Computed values

- Ge45Sb22Se33 glass: r2SCAN+rVV10 (remark: a learned potential made the glass) ρ 5.203 g cm⁻³, modulus of elasticity 36.7 GPa, mean coordination number 3.21, mean bond length ⟨d⟩ 2.564 Å, formation energy per atom -0.0175 eV atom⁻¹
- amorphous Ge14Se80S6: DFT (r2SCAN) (remark: a learned potential made the glass) εs 7.48
- 29.9In2O3-41.7GeO2-19.4SnO2-9Ga2O3 glass (mol%): r2SCAN with HSE06's shift (remark: a learned potential made the glass) refractive index (633 nm) 1.992
- Hf0.59La0.2Si0.11Al0.1O0.831N0.68 glass: r2SCAN+rVV10 (remark: a learned potential made the glass) ρ 7.818 g cm⁻³, modulus of elasticity 130 GPa, average cation CN 5.66, mean bond length ⟨d⟩ 2.182 Å, formation energy per atom -2.67 eV atom⁻¹
- Ge35Si15Se39Te11 glass: hybrid DFT (HSE06) (remark: a learned potential made the glass) calculated bandgap without tail states 1.83 eV
- amorphous As24Ge21Te30Se25: r2SCAN+rVV10 (remark: a learned potential made the glass) ρ 4.862 g cm⁻³, modulus of elasticity 19.9 GPa, mean coordination number 2.66, mean bond length ⟨d⟩ 2.526 Å, formation energy per atom -0.00718 eV atom⁻¹
- 73.9Al2O3-26.1HfO2 glass (mol%): r2SCAN with HSE06's shift (remark: a learned potential made the glass) calculated Tauc band gap 5.97 eV, refractive index (633 nm) 1.770
- Si0.68B0.24Al0.08O0.882N0.639 glass: DFT (r2SCAN) (remark: a learned potential made the glass) εs 5.40